DFT results

- NiPd2Zn3 (space group P4/mmm), (001) surface, ending in Zn over Ni and, on the other side, ending in Pd over Zn and Pd: DFT (r2SCAN) average surface energy of the two slab faces 1.72 J/m², mean tensile surface stress averaged over in-plane directions 1.2 N/m
- GaAs, diffusion of interstitial Al, zinc-blende, +3 charge state: hybrid DFT (HSE06) three-dimensional diffusion barrier 0.96 eV
- Ba<sub>2</sub>YAg<sub>5</sub>S<sub>6</sub> (space group #12): DFT (r2SCAN) distance between the nearest silver and sulfur atoms 2.39 Å, distance between the nearest yttrium and sulfur atoms 2.78 Å, distance between the nearest barium and sulfur atoms 3.16 Å
- Ba<sub>4</sub>Ir<sub>3</sub>O<sub>10</sub> (space group #14), neutral Ba vacancy defect (Vac<sub>Ba</sub>), Wyckoff 4e, x = 0.08, y = 0.14, z = 0.54, barium-rich growth conditions: DFT (r2SCAN) defect formation energy 6.1 eV
- Sc<sub>8</sub>CoNi<sub>2</sub> (space group #12), (001) surface, Sc-terminated, with Sc and Co beneath: DFT (r2SCAN) E<sub>vac</sub> − E<sub>F</sub> 2.9 eV
- Ba2B2O5 (space group P21/c), (001) surface, ending in half a plane of O over BO, B, BaO2, Ba, O, O, Ba, BaO2, B, BO, 2 O and BO: DFT (r2SCAN) occupied surface-state level above the bulk VBM 0.49 eV, direction-averaged surface stress (tensile positive) -0.2 N/m
- GeSiO<sub>4</sub> (space group #152), neutral O vacancy defect (Vac<sub>O</sub>), 6c site (0.11, 0.7, 0.28), under O-rich conditions: DFT (r2SCAN) defect formation energy 4.3 eV
- BiMoO<sub>4</sub>F (space group #12), (001) surface, O-terminated, with Mo beneath, from the bulk band edges: hybrid DFT (HSE06) ionization energy 9.5 eV
- Ag<sub>3</sub>InAl<sub>2</sub>Se<sub>6</sub> (space group #82), Se vacancy defect (Vac<sub>Se</sub>), Wyckoff position 8g (0.23, 0.26, 0.12), chemical potential limit giving the lowest defect formation energy: r²SCAN+rVV10 with HSE06 band edges E<sub>f</sub>(q = +2, E<sub>F</sub> = E<sub>VBM</sub>) 1.07 eV, E<sub>f</sub>(q = 0, E<sub>F</sub> = E<sub>VBM</sub>) 1.78 eV, E<sub>f</sub>(q = -1, E<sub>F</sub> = E<sub>VBM</sub>) 3.44 eV, E<sub>f</sub>(q = -2, E<sub>F</sub> = E<sub>VBM</sub>) 5.65 eV
- CaFe<sub>0.75</sub>Mg<sub>0.25</sub>Si<sub>2</sub>O<sub>6</sub> (space group #15), random mixed crystal: r²SCAN+U average nearest-neighbor distance d(Fe–O) 2.13 Å, average nearest-neighbor distance d(Mg–O) 2.09 Å
- Mg<sub>4</sub>P<sub>6</sub>ON<sub>12</sub> (space group #217), (110) surface, terminated by half a plane of P, with 2 N beneath: DFT (r2SCAN) calculated surface band gap 1.18 eV
- CaAuZnSi<sub>2</sub> (space group #119), (101) surface, terminated by half a plane of Ca, with Au beneath: DFT (r2SCAN) E<sub>vac</sub> − E<sub>F</sub> 3.1 eV
- Sr<sub>2</sub>Hf<sub>3</sub>O<sub>8</sub> (space group #12), O vacancy defect (Vac<sub>O</sub>), site multiplicity 4, Wyckoff letter i, coordinates 0.4, 0, 0.54: DD-RSH-CAM (remark: further charges may be stable) E(+2/+1) - E<sub>VBM</sub> 4.58 eV, E<sub>CBM</sub> - E(+2/+1) 3.06 eV, E(+1/0) - E<sub>VBM</sub> 5.44 eV, E<sub>CBM</sub> - E(+1/0) 2.20 eV
- KSmF<sub>4</sub> (space group #62), (101) surface, F-terminated, with half a plane of F, K, half a plane of F and Sm beneath: DFT (r2SCAN) (remark: 4f levels left out) calculated surface band gap 6.73 eV
- HfZrO<sub>4</sub>, diffusion of interstitial Mg, ordered ferroelectric, +2 charge state: CCSD(T) embedded in RPA+ (remark: this method missed its lab check) [1 0 0] migration barrier 2.39 eV
- AuAsO<sub>4</sub> (space group #15), (11-1) surface, terminated by O (out of AsO<sub>2</sub>), with AsO (out of AsO<sub>2</sub>) and O beneath, from the bulk band edges: hybrid DFT (HSE06) ionization energy 8.9 eV
- kappa-Al<sub>2</sub>O<sub>3</sub>, substitutional C on the O site (C<sub>O</sub>), 4a (0.02, 0.82, 0.13): r²SCAN with HSE06 band edges number of singly occupied orbitals in the +4 charge state 0.00, number of singly occupied orbitals in the +3 charge state 1, number of singly occupied orbitals in the +2 charge state 2, number of singly occupied orbitals in the +1 charge state 1, number of singly occupied orbitals in the 0 charge state 0.00, number of singly occupied orbitals in the -1 charge state 1
- Ba<sub>2</sub>PtSi (space group #160): r²SCAN+rVV10 formation energy per atom -0.7 eV/atom
- Ba<sub>2</sub>MnUO<sub>6</sub> (space group #225), (210) surface, terminated by O (out of Ba<sub>2</sub>O<sub>2</sub>), with MnUO<sub>3</sub> (out of MnUO<sub>4</sub>) and Ba<sub>2</sub>O<sub>2</sub> beneath, from the bulk band edges: hybrid DFT (HSE06) ionization energy 4.5 eV
- RhTe<sub>6</sub>I<sub>3</sub> (space group #167), substitutional F on the I site (F<sub>I</sub>): r²SCAN+rVV10 with HSE06 band edges E(0/-2) - E<sub>VBM</sub> 1.41 eV, E<sub>CBM</sub> - E(0/-2) 0.02 eV
- C<sub>12</sub>H<sub>24</sub>MgO<sub>2</sub> (space group #2), (001) surface, H-terminated, with H, H<sub>2</sub>C, 3 H, C, H, H<sub>2</sub>C, H, C, H<sub>2</sub>C, C, O, MgO, HC, H<sub>2</sub>C<sub>2</sub> and 2 H beneath, from the bulk band edges: r²SCAN+rVV10 E<sub>vac</sub> − E<sub>CBM</sub> 0.3 eV
- ScVO4 (space group Cmcm), Co on Sc's site: r²SCAN with HSE06 band edges (remark: further charges may be stable) number of singly occupied orbitals in the +2 charge state 2, number of singly occupied orbitals in the +1 charge state 1, number of singly occupied orbitals in the 0 charge state 0.00, number of singly occupied orbitals in the -1 charge state 3
- Ca<sub>4</sub>Nb<sub>2</sub>O<sub>9</sub> (space group #14), substitutional F on the O site (F<sub>O</sub>), 4e position (0.17, 0.17, 0.55), grown under conditions most conducive to this defect: r²SCAN with HSE06 band edges (remark: further charges may be stable) E<sub>f</sub>(q = +1, E<sub>F</sub> = E<sub>VBM</sub>) -3.33 eV, E<sub>f</sub>(q = 0, E<sub>F</sub> = E<sub>VBM</sub>) 0.94 eV
- MgHgCd<sub>2</sub>S<sub>4</sub> (space group #121), substitutional Li on the Cd site (Li<sub>Cd</sub>), at the chemical potential limit most favorable to the defect: r²SCAN+rVV10 with HSE06 band edges (remark: further charges may be stable) formation energy for E<sub>F</sub> in the middle of the band gap 0.44 eV